First-principles data

| Crystal | Case | Theory | Remark | Result |
|---|---|---|---|---|
| gas-phase abstraction Mo(PhEt)2 + CH3 → Mo(cyclo[C(CHCH3)CHCHCHCHCH])(PhEt) + CH4 | PhEt: ethylbenzene | PBE0-D3(BJ)//ωB97X-D3(BJ) | the same calculation in ωB97M-V missed its lab check on transition metals' reaction enthalpies | molar reaction enthalpy ΔrH at T = 298 K -74.0 kJ mol⁻¹ |
| gas-phase ligand-exchange reaction Sc(N(CH3)2)3 + BH3 → ScH(N(CH3)2)2 + BH2N(CH3)2 | - | ωB97M-V//ωB97X-D3(BJ) | not checked against measurements | molar reaction enthalpy ΔrH at T = 298 K -72.5 kJ mol⁻¹; reaction free energy ΔG at 100 °C and 1 bar -78.1 kJ mol⁻¹; reaction free energy ΔG at 200 °C and 1 bar -80.4 kJ mol⁻¹; reaction free energy ΔG at 300 °C and 1 bar -82.9 kJ mol⁻¹; reaction free energy ΔG at 400 °C and 1 bar -85.4 kJ mol⁻¹ |
| the gas-phase reaction CH2CCHNCH2 → CH2CCH + CH2N | - | ωB97M-V//PBE0-D3(BJ) | not checked against measurements | enthalpy change for the reaction at 298 K 269.8 kJ mol⁻¹ |
| gas-phase protolysis Rh(EtCp)(CO)2 + N2H4 → Rh(NH2NH)(CO)2 + EtCpH | EtCpH: 1-ethylcyclopentadiene | PW6B95-D3(BJ)//ωB97X-D3(BJ) | the same calculation in ωB97M-V missed its lab check on transition metals' reaction enthalpies | molar reaction enthalpy ΔrH at T = 298 K 93.8 kJ mol⁻¹ |
| gas-phase ligand exchange between TiHCl3 and BH3 to form TiH2Cl2 and BH2Cl | - | PBE0-D3(BJ)//ωB97X-D3(BJ) | not checked against measurements | molar reaction enthalpy ΔrH at T = 298 K 95.9 kJ mol⁻¹ |
| the gas-phase reaction Ru(C2H5)Cp(CO)2 + Si(OH)2(OSiH3)2 → Ru(OSi(OH)(OSiH3)2)Cp(CO)2 + C2H6 | second reactant: a molecular model of a geminal silanol; surface modeled: silica | PW6B95-D3(BJ)//ωB97X-D3(BJ) | not checked against measurements | molar reaction enthalpy ΔrH at T = 298 K -30.6 kJ mol⁻¹ |
| the gas-phase abstraction Pt(CH3)2(CO)2 + OH → Pt(CH2)(CH3)(CO)2 + H2O | - | ωB97M-V//ωB97X-D3(BJ) | this method missed its lab check on transition metals' reaction enthalpies | molar reaction enthalpy ΔrH at T = 298 K -80.9 kJ mol⁻¹; reaction free energy ΔG at 100 °C and 1 bar -82.8 kJ mol⁻¹; reaction free energy ΔG at 200 °C and 1 bar -83.7 kJ mol⁻¹; reaction free energy ΔG at 300 °C and 1 bar -84.7 kJ mol⁻¹; reaction free energy ΔG at 400 °C and 1 bar -85.7 kJ mol⁻¹ |
| gas-phase silylation Sc(Me-amd)Cp2 + Si2H6 → Sc(SiH3)Cp2 + SiH3N(C(CH3)(NCH3))(CH3) | Me-amd: N,N'-dimethylacetamidinate | PW6B95-D3(BJ)//ωB97X-D3(BJ) | not checked against measurements | molar reaction enthalpy ΔrH at T = 298 K 128.3 kJ mol⁻¹ |
| reaction of gaseous BHBr2 with BH3 to give two molecules of BH2Br | - | PW6B95-D3(BJ)//ωB97X-D3(BJ) | not checked against measurements | molar reaction enthalpy ΔrH at T = 298 K -13.3 kJ mol⁻¹ |
| homogeneous gas-phase protolytic reaction between Ga(C2H5)2(CH3O) and CH3OH producing Ga(C2H5)(CH3O)2 and C2H6 | - | PW6B95-D3(BJ)//ωB97X-D3(BJ) | - | molar reaction enthalpy ΔrH at T = 298 K -80.7 kJ mol⁻¹ |
| homogeneous gas-phase protolytic reaction between SiCl4 and CH3SH producing SiCl3SCH3 and HCl | - | CCSD(T)//ωB97X-D3(BJ) | - | molar reaction enthalpy ΔrH at T = 298 K 23.2 kJ mol⁻¹ |
| gas-phase protolysis Co(tmeda)Cl2 + HN(CH3)2 → Co(N(CH3)2)(tmeda)Cl + HCl | tmeda: tetramethylethylenediamine | ωB97M-V//ωB97X-D3(BJ) | this method missed its lab check on transition metals' reaction enthalpies | molar reaction enthalpy ΔrH at T = 298 K 133.6 kJ mol⁻¹; reaction free energy ΔG at 100 °C and 1 bar 142.4 kJ mol⁻¹; reaction free energy ΔG at 200 °C and 1 bar 145.0 kJ mol⁻¹; reaction free energy ΔG at 300 °C and 1 bar 147.4 kJ mol⁻¹; reaction free energy ΔG at 400 °C and 1 bar 149.7 kJ mol⁻¹ |